Simulation summary

Ba<sub>3</sub>OsSb<sub>2</sub>O<sub>6</sub> (P-3m1) by r2SCAN => formation energy from the elements -1.78 eV per atom
Mg<sub>2</sub>Hf<sub>4</sub>CN (P-3m1) by PBEsol => formation energy from the elements -0.74 eV per atom
Co5Cu4Ge2Sb (P3m1) by PET-OMat-S (machine-learned potential) => formation energy from the elements 0.08 eV per atom
indium gallium aluminum phosphide (InGa<sub>2</sub>Al<sub>2</sub>P<sub>5</sub>) (C222<sub>1</sub>) by SevenNet-l3i5 (machine-learned potential) => formation energy from the elements -0.47 eV per atom
magnesium aluminum phosphide (MgAl<sub>2</sub>P<sub>2</sub>) (P6<sub>3</sub>/mmc) by MS1 => formation energy from the elements -0.56 eV per atom
La4NbZrO10 (Amm2) by PBEsol => formation energy from the elements -3.30 eV per atom
Fe-Pt-Pd-Ni compound Fe<sub>5</sub>PtPdNi<sub>3</sub> (Amm2) by HSE06 (remark: doubtful: it includes the strain energy of another functional's geometry) => formation energy from the elements -0.26 eV per atom
Pb<sub>6</sub>Si<sub>3</sub>C (I-4m2) by SCAN (remark: doubtful: it includes the strain energy of another functional's geometry) => formation energy from the elements 0.54 eV per atom
Y3Co3Sn (Cmcm) by PBEsol => formation energy from the elements -0.37 eV per atom
IrCo2PdGa4 (C2) by r2SCAN => formation energy from the elements -0.33 eV per atom
strontium iron rhodium arsenide (SrFeRhAs<sub>2</sub>) (F222), atomic ordering with F222 symmetry by r2SCAN => formation energy from the elements -0.68 eV per atom
Ag3In2 (C2/m) by WC (remark: doubtful: it includes the strain energy of another functional's geometry) => formation energy from the elements 0.05 eV per atom
Ta-Co compound TaCo<sub>2</sub> (Cmmm) by WC (remark: doubtful: it includes the strain energy of another functional's geometry) => formation energy from the elements -0.26 eV per atom
VSnTeS<sub>2</sub>Se (Cm) by HSE06 (remark: doubtful: it includes the strain energy of another functional's geometry) => formation energy from the elements -0.54 eV per atom
C2H6Hg (P21/c) by LDA (remark: doubtful: it includes the strain energy of another functional's geometry) => formation energy from the elements -0.07 eV per atom
tantalum carbide (Ta<sub>5</sub>C<sub>6</sub>) (Cmmm) by PET-MAD-S 1.6 (machine-learned potential) => formation energy from the elements -0.23 eV per atom
Bi<sub>2</sub>Sb<sub>2</sub>STe<sub>5</sub> (R3m) by r2SCAN+D3(BJ) => formation energy from the elements -0.22 eV per atom
titanium copper boride (TiCuB) (R3m) by PET-OMat-S (machine-learned potential) => formation energy from the elements -0.45 eV per atom
La5Y3Sb8 (R-3m) by BLYP (remark: doubtful: it includes the strain energy of another functional's geometry) => formation energy from the elements -1.26 eV per atom
EuReNO<sub>2</sub> (I4/mcm) by PBE+U => formation energy from the elements -1.87 eV per atom
PrMnTiSn2 (I-4m2) by r2SCAN (remark: doubtful) => formation energy from the elements -0.53 eV per atom
In<sub>3</sub>Al<sub>2</sub>P<sub>4</sub>As (R3m) by PBEsol => formation energy from the elements -0.31 eV per atom
Nb-V-Pt compound Nb<sub>2</sub>V<sub>2</sub>Pt (Pm), Pm ordering, 55% unlike pairs by AM05 (remark: doubtful: it includes the strain energy of another functional's geometry) => formation energy from the elements -0.15 eV per atom
calcium tin oxide (Ca<sub>2</sub>Sn<sub>3</sub>O<sub>8</sub>) (C2/m) by WC (remark: doubtful: it includes the strain energy of another functional's geometry) => formation energy from the elements -2.21 eV per atom
BaSn2Te3 (P-3m1), P3m1 order with 33% unlike pairs by LDA (remark: doubtful: it includes the strain energy of another functional's geometry) => formation energy from the elements -0.77 eV per atom
B2 lanthanum bismuthide by RPA@r2SCAN => formation energy from the elements -0.87 eV per atom [experiment: LaBi (NaCl type, Fm-3m): formation enthalpy = -53 kcal/mol]
titanium zinc platinum phosphide (TiZnPt<sub>10</sub>P<sub>2</sub>) (I4/mmm) by r2SCAN => formation energy from the elements -0.63 eV per atom
Cd<sub>2</sub>BeS<sub>2</sub>Se (Imm2) by PBEsol => formation energy from the elements -0.70 eV per atom
monoclinic barium bismuthate (C2/m) by vdW-DF2 => formation energy from the elements -2.16 eV per atom
LuSeH (P-6m2) by SCAN => formation energy from the elements -1.51 eV per atom
Ti-Cd compound Ti<sub>5</sub>Cd<sub>2</sub> (C2/m) by PBEsol => formation energy from the elements 0.02 eV per atom
Re-Ni-Pd-Cu compound ReNi<sub>2</sub>Pd<sub>2</sub>Cu<sub>3</sub> (P4mm) by PET-OMat-S (machine-learned potential) => formation energy from the elements 0.08 eV per atom